[r²SCAN] Ag13 In3 [Amm2], neutral In antisite on the Ag site (site 4 of 7), 32-atom cell: average outward breathing displacement of the defect's nearest neighbours = 0.026 Å, maximum displacement of a host atom from its unrelaxed position = 0.072 Å
[r2SCAN+rVV10] Ge2 Te1 [P2₁/m]: average DOS within approximately ±0.4 eV of the Fermi level = 0.140 states/eV per atom, Voigt–Reuss–Hill shear modulus = 21.47 GPa, VRH Young's modulus = 53.89 GPa, Hill-averaged Poisson ratio = 0.255
[HISS] N3 Zr4 [C2/m]: average DOS within approximately ±0.4 eV of the Fermi level = 0.308 states/eV per atom
[BEEF-vdW] As1 La1 Pd1 [P6₃/mmc], Zn-for-As substitution, 1 in 8 (remark: doubtful: the average over energy may be far from the value at the Fermi level itself, and can even change the other way): average DOS within approximately ±0.4 eV of the Fermi level = 0.418 states/eV per atom
[vdW-DF-cx] Ga2 In1 Te3 [C2/m], 2D sheet, 2 layers: computed smallest direct gap = 1.385 eV
[HSE06+D3(BJ)] ordered W₀.₇₅Mo₀.₂₅S₀.₅Se₁.₅ [Cm], neutral S antisite on the W site (next to 6 Se), 24-atom cell (remark: doubtful): net magnetic moment of the simulation cell (spin only) = 0.500 μB, maximum site-projected spin moment = 0.233 μB
[HSE03] Y3RhGe3 [P-1]: average DOS within approximately ±0.4 eV of the Fermi level = 0.454 states/eV per atom
[r²SCAN] (112̄0)-oriented Au3 Cu1 surface [R3̄m], 4.3 Å film: surface energy = 1.21 J/m^2
[HSE06] Cd2 Cu1 O8 P2 [P1̄]: magnetic moment = 0.08 μ_B/atom
[TASK] ZrV2O7 [Pa-3], Y substituting for Zr, 1 in 4: computed maximum bandgap in the neighbourhood of the Fermi energy = 3.369 eV, computed highest occupied to lowest unoccupied eigenvalue gap = 0.000 eV; vs measured: undoped ZrV2O7 (Pa-3): optical gap = 2.05 eV (ceramic, 298 K, UV-vis absorption)
[HSE06] Au2 Cu1 Ta3 Zn6 [Cmmm]: enthalpy of formation = -0.11 eV/atom
[PET-OMAD-S (machine-learned potential)] (001)-oriented Al2 Pt8 Rh1 surface [C2/m], 17.7 Å film: surface energy = 1.95 J/m^2
[PET-MAD-S 1.6 (machine-learned potential)] Ge3SSeTe [Cm] (remark: doubtful: it relaxed to a cell whose proportions differ from the given one's by over 8%): enthalpy of formation = -0.12 eV/atom
[PBEsol] KNaTeBr6 [P312], neutral Li interstitial, 27-atom cell, from the pure elements: defect formation enthalpy ΔHf = -1.38 eV
[HSE06] ordered Sn₀.₅Ge₀.₂₅Si₀.₂₅ [Pm], Sb-for-Sn substitution (site 4 of 6), 1 in 12: average DOS within approximately ±0.4 eV of the Fermi level = 0.146 states/eV per atom
[rev-vdW-DF2] As1 Pd1 Zr1 [P31m], Hf-for-Zr substitution, 1 in 9 (remark: doubtful: it includes the strain energy of another functional's geometry): substitutional energy = 0.39 eV
[r²SCAN] F1 O1 Sc1 [P4₁2₁2], P-for-O substitution, 1 in 16: net magnetic moment of the simulation cell (spin only) = 1 μB, maximum site-projected spin moment = 0.482 μB
[PBEsol] (010)-oriented Cu2 Zn3 surface [Fdd2], 9.2 Å film: computed Eg = 0.00 eV
[r²SCAN] (110)-oriented Fe1 Pt5 surface [P4/mmm], 5.8 Å film: workfunction = 5.42 eV
[r²SCAN] Pb4S2SeTe [R-3m], Bi substituting for Pb (next to 3 S and 3 Se), 1 in 16: computed maximum bandgap in the neighbourhood of the Fermi energy = 0.636 eV, computed highest occupied to lowest unoccupied eigenvalue gap = 0.000 eV
[r²SCAN] Ge1 La1 Pd2 Sb1 [P4/nmm]: enthalpy of formation = -0.96 eV/atom
[r²SCAN] B1 Ga7 Ta2 W4 [C2]: average DOS within approximately ±0.4 eV of the Fermi level = 0.443 states/eV per atom
[PET-OMat-S (machine-learned potential)] Ti3Zn2N [P4132], neutral Ti vacancy, 24-atom cell, from the pure elements: defect formation enthalpy ΔHf = 2.66 eV
[r2SCAN+SOC] Sb1 Sc5 Si2 [Fmmm]: average DOS within approximately ±0.4 eV of the Fermi level = 1.100 states/eV per atom